hafnium titanium zirconium oxide HfTi2ZrO8 (P422); MS2; enthalpy of formation: -3.41 eV/atom
Ga5Sb3PAs (P1); PET-OMat-S+D3(BJ) (machine-learned potential); polycrystalline longitudinal elastic wave velocity vl: 4.436 km s⁻¹; transverse sound velocity vt of the polycrystalline aggregate: 2.557 km s⁻¹; Debye temperature (elastic): 286.8 K
platinum nickel silicide Pt3NiSi4 (Cm); LDA; near-Fermi-level density of states (DOS, window half-width ≈ 0.4 eV): 0.252 states/eV per atom
Ni4TiSiO8 (F-43m), Sb substituting for Ni, 1 in 8; HSEsol; calculated widest band gap in the vicinity of the Fermi level: 2.221 eV; calculated energy gap between occupied and unoccupied states: 0.498 eV; net μ_spin per cell: 13 μ_B; maximum local spin moment: 1.686 μ_B